When Sr3ReN4 (Fmm2, no. 42) is calculated with DFT-r2SCAN, the spin polarisation of the current, negative for the minority spin is 0.00 %, the lowest plasma frequency of any direction is 2.16 eV, the highest plasma frequency of any direction is 3.15 eV, the resistivity times mean free path is 25.1 10⁻¹⁶ Ω m², the resistivity times mean free path, along the best axis is 18.3 10⁻¹⁶ Ω m² and the resistivity times mean free path, along the worst axis is 31.2 10⁻¹⁶ Ω m².

We ran DFT-r2SCAN on Ho2Rh12As7 (P-3, no. 147) and found that its spin polarisation of the current, negative for the minority spin is 0.00 %, its lowest plasma frequency of any direction is 1.86 eV, its highest plasma frequency of any direction is 2.78 eV, its resistivity times mean free path is 25.2 10⁻¹⁶ Ω m², its resistivity times mean free path, along the best axis is 16.7 10⁻¹⁶ Ω m² and its resistivity times mean free path, along the worst axis is 33.7 10⁻¹⁶ Ω m².

When Na3Ba2Si2 (Cmmm) is calculated with DFT-r2SCAN, the spin polarisation of the current, negative for the minority spin is 0.00 %, the lowest plasma frequency of any direction is 1.50 eV, the highest plasma frequency of any direction is 4.28 eV, the resistivity times mean free path is 26.9 10⁻¹⁶ Ω m², the resistivity times mean free path, along the best axis is 17.0 10⁻¹⁶ Ω m² and the resistivity times mean free path, along the worst axis is 106.0 10⁻¹⁶ Ω m².

We ran DFT-r2SCAN on Ta3AlC2 (P63/mmc) and found that its spin polarisation of the current, negative for the minority spin is 0.00 %, its lowest plasma frequency of any direction is 1.57 eV, its highest plasma frequency of any direction is 1.83 eV, its resistivity times mean free path is 79.1 10⁻¹⁶ Ω m², its resistivity times mean free path, along the best axis is 73.5 10⁻¹⁶ Ω m² and its resistivity times mean free path, along the worst axis is 93.4 10⁻¹⁶ Ω m².

We ran DFT-r2SCAN on ZrNb3C4 (R-3m, no. 166) and found that its spin polarisation of the current, negative for the minority spin is 0.00 %, its lowest plasma frequency of any direction is 5.27 eV, its highest plasma frequency of any direction is 5.60 eV, its resistivity times mean free path is 10.9 10⁻¹⁶ Ω m², its resistivity times mean free path, along the best axis is 10.5 10⁻¹⁶ Ω m² and its resistivity times mean free path, along the worst axis is 11.7 10⁻¹⁶ Ω m².

We ran DFT-r2SCAN on ScZr2Si2 (P4/mbm, no. 127) and found that its spin polarisation of the current, negative for the minority spin is 22 %, its lowest plasma frequency of any direction is 2.41 eV, its highest plasma frequency of any direction is 2.71 eV, its resistivity times mean free path is 21.8 10⁻¹⁶ Ω m², its resistivity times mean free path, along the best axis is 18.9 10⁻¹⁶ Ω m² and its resistivity times mean free path, along the worst axis is 23.7 10⁻¹⁶ Ω m².

We ran DFT-r2SCAN on AcPd2Ge2 (C2/c, no. 15) and found that its spin polarisation of the current, negative for the minority spin is 0.00 %, its lowest plasma frequency of any direction is 3.04 eV, its highest plasma frequency of any direction is 3.83 eV, its resistivity times mean free path is 19.1 10⁻¹⁶ Ω m², its resistivity times mean free path, along the best axis is 17.3 10⁻¹⁶ Ω m² and its resistivity times mean free path, along the worst axis is 21.9 10⁻¹⁶ Ω m².

When MgPd6Cu2 (P4_2/mnm, no. 136) is calculated with DFT-r2SCAN, the spin polarisation of the current, negative for the minority spin is 0.00 %, the lowest plasma frequency of any direction is 4.44 eV, the highest plasma frequency of any direction is 4.57 eV, the resistivity times mean free path is 12.0 10⁻¹⁶ Ω m², the resistivity times mean free path, along the best axis is 10.5 10⁻¹⁶ Ω m² and the resistivity times mean free path, along the worst axis is 12.9 10⁻¹⁶ Ω m².

When Zr2Be2In (P4/mbm) is calculated with DFT-r2SCAN, the spin polarisation of the current, negative for the minority spin is 0.00 %, the lowest plasma frequency of any direction is 2.90 eV, the highest plasma frequency of any direction is 3.65 eV, the resistivity times mean free path is 19.1 10⁻¹⁶ Ω m², the resistivity times mean free path, along the best axis is 14.1 10⁻¹⁶ Ω m² and the resistivity times mean free path, along the worst axis is 23.3 10⁻¹⁶ Ω m².

We ran DFT-r2SCAN on AlTi4N3 (P63/mmc) and found that its spin polarisation of the current, negative for the minority spin is 0.00 %, its lowest plasma frequency of any direction is 1.66 eV, its highest plasma frequency of any direction is 1.79 eV, its resistivity times mean free path is 53.8 10⁻¹⁶ Ω m², its resistivity times mean free path, along the best axis is 50.9 10⁻¹⁶ Ω m² and its resistivity times mean free path, along the worst axis is 55.4 10⁻¹⁶ Ω m².

We ran DFT-r2SCAN on Sc2Rh3Zn (P-3m1, no. 164) and found that its spin polarisation of the current, negative for the minority spin is 0.00 %, its lowest plasma frequency of any direction is 4.46 eV, its highest plasma frequency of any direction is 4.72 eV, its resistivity times mean free path is 17.7 10⁻¹⁶ Ω m², its resistivity times mean free path, along the best axis is 17.2 10⁻¹⁶ Ω m² and its resistivity times mean free path, along the worst axis is 18.8 10⁻¹⁶ Ω m².

When Sc5Sb4Te (Immm) is calculated with r2SCAN+rVV10, the spin polarisation of the current, negative for the minority spin is 0.00 %, the root-mean-square Fermi velocity is 5.94 10⁵ m/s, the lowest plasma frequency of any direction is 2.79 eV, the resistivity times mean free path is 32.9 10⁻¹⁶ Ω m², the resistivity times mean free path, along the best axis is 28.7 10⁻¹⁶ Ω m² and the resistivity times mean free path, along the worst axis is 38.2 10⁻¹⁶ Ω m².

We ran DFT-r2SCAN on Mg4In5Al (P4/m) and found that its spin polarisation of the current, negative for the minority spin is 0.00 %, its lowest plasma frequency of any direction is 7.80 eV, its highest plasma frequency of any direction is 7.80 eV, its resistivity times mean free path is 10.1 10⁻¹⁶ Ω m², its resistivity times mean free path, along the best axis is 10.0 10⁻¹⁶ Ω m² and its resistivity times mean free path, along the worst axis is 10.3 10⁻¹⁶ Ω m².

We ran DFT-r2SCAN on BaHg2Bi (Fm-3m, no. 225) and found that its spin polarisation of the current, negative for the minority spin is 0.00 %, its lowest plasma frequency of any direction is 4.68 eV, its highest plasma frequency of any direction is 4.68 eV, its resistivity times mean free path is 15.6 10⁻¹⁶ Ω m², its resistivity times mean free path, along the best axis is 15.6 10⁻¹⁶ Ω m² and its resistivity times mean free path, along the worst axis is 15.6 10⁻¹⁶ Ω m².

When Ba2Nb5O9 (P4/mmm, no. 123) is calculated with DFT-r2SCAN, the spin polarisation of the current, negative for the minority spin is 0.00 %, the lowest plasma frequency of any direction is 1.18 eV, the highest plasma frequency of any direction is 3.65 eV, the resistivity times mean free path is 30.5 10⁻¹⁶ Ω m², the resistivity times mean free path, along the best axis is 21.6 10⁻¹⁶ Ω m² and the resistivity times mean free path, along the worst axis is 178.5 10⁻¹⁶ Ω m².

We ran r2SCAN+rVV10 on La4Sb3S (P2/c, no. 13) and found that its spin polarisation of the current, negative for the minority spin is 0.00 %, its root-mean-square Fermi velocity is 6.29 10⁵ m/s, its lowest plasma frequency of any direction is 2.93 eV, its resistivity times mean free path is 34.0 10⁻¹⁶ Ω m², its resistivity times mean free path, along the best axis is 31.5 10⁻¹⁶ Ω m² and its resistivity times mean free path, along the worst axis is 35.6 10⁻¹⁶ Ω m².